{"compound": "LaNiO₃", "space_group": "Imma, #74", "system": "neutral Li interstitial defect (Liᵢ), 40 atoms/cell", "method": "r2SCAN", "largest displacement magnitude among host-lattice atoms [Å]": 0.465}
{"compound": "BaFeO₆Os", "space_group": "P312, #149", "system": "neutral interstitial Fe (Feᵢ), 27 atoms/cell", "method": "r2SCAN", "largest displacement magnitude among host-lattice atoms [Å]": 0.382}
{"compound": "Hf₂Mg₃", "space_group": "R3̄m, #166", "system": "neutral interstitial Mg (Mgᵢ), 35 atoms/cell", "method": "r2SCAN", "largest displacement magnitude among host-lattice atoms [Å]": 0.684}
{"compound": "Al₄B₃GaP₈", "space_group": "Cm, #8", "system": "neutral P vacancy (VP) (site 5 of 6), 32 atoms/cell", "method": "r2SCAN", "largest displacement magnitude among host-lattice atoms [Å]": 0.514}
{"compound": "Al₃Ga₄N₃P₄", "space_group": "Cm, #8", "system": "neutral Al vacancy (VAl) (next to 1 N), 42 atoms/cell", "method": "r2SCAN", "largest displacement magnitude among host-lattice atoms [Å]": 0.358}
{"compound": "SiTi₅", "space_group": "R32, #155", "system": "neutral N interstitial defect (Nᵢ), 24 atoms/cell", "method": "r2SCAN", "largest displacement magnitude among host-lattice atoms [Å]": 0.248}
{"compound": "InIr₂Ti", "space_group": "I4/mmm, #139", "system": "neutral N interstitial defect (Nᵢ), 32 atoms/cell", "method": "r2SCAN", "largest displacement magnitude among host-lattice atoms [Å]": 0.262}
{"compound": "F₆Ge₂Pb", "space_group": "C2/m, #12", "system": "neutral interstitial Pb (Pbᵢ), 36 atoms/cell", "method": "r2SCAN", "largest displacement magnitude among host-lattice atoms [Å]": 1.045}
{"compound": "ordered In₀.₈₇₅Ga₀.₁₂₅Se₀.₇₅S₀.₂₅", "space_group": "Pm, #6", "system": "neutral O interstitial defect (Oᵢ), 32 atoms/cell", "method": "r2SCAN+D3(BJ)", "largest displacement magnitude among host-lattice atoms [Å]": 0.622}
{"compound": "As₃InIr₄La₂", "space_group": "P4̄m2, #115", "system": "neutral interstitial As (Asᵢ), 30 atoms/cell", "method": "r2SCAN", "largest displacement magnitude among host-lattice atoms [Å]": 1.140}
{"compound": "Cr₃V", "space_group": "P4/mmm, #123", "system": "neutral O interstitial defect (Oᵢ), 32 atoms/cell", "method": "r2SCAN", "largest displacement magnitude among host-lattice atoms [Å]": 0.352}
{"compound": "MnPbTeO6", "space_group": "P312", "system": "neutral F interstitial, 27-atom cell", "method": "r2SCAN", "remark": "not the ground state", "largest displacement magnitude among host-lattice atoms [Å]": 0.497}